We ran r²SCAN on an As-for-Si substitution neighboring a C-for-Si substitution in α-quartz silica (in its lowest form at each charge) (remark: not checked against measurements) and found that its relaxation volume (charge +1, Fermi level at the valence band top) is -18.6 Å³, its relaxation volume (charge +1, Fermi level at the conduction band bottom) is -3.7 Å³, its slope of the formation energy with tensile biaxial strain in the (001) plane (charge +1, Fermi level at the valence band top) is 93 meV/%, its slope of the formation energy with tensile strain under uniaxial stress along [100] (charge +1, Fermi level at the valence band top, minimum over orientations) is 23 meV/% and its slope of the formation energy with tensile strain under uniaxial stress along [100] (charge +1, Fermi level at the valence band top, maximum over orientations) is 71 meV/%.

When a vacant O site near the interface of the ZrO$_2$/SiO$_2$ stack on the (001) face of Si (4.7 Å into the amorphous ZrO2 from interface 3, the second interface of SiO2 with ZrO2, at a site bonded to 3 Zr) is calculated with HSE06 (remark: one site in one model; this method missed its lab check), the isotropic Zr-91 hyperfine coupling of the atom with the most spin (charge state +1) is -272.5 MHz.